DFT results

Formula  Case  Functional  Ge-Cl bond distance (bond that forms during the reaction) [Å]  Mayer bond order of the Ge–Cl bond formed in the reaction
product adduct in the gas-phase ligand-exchange reaction of WCl5 with GeH4 to give WHCl4 and GeH3Cl  doublet state  ωB97X-D3(BJ)  2.20  0.84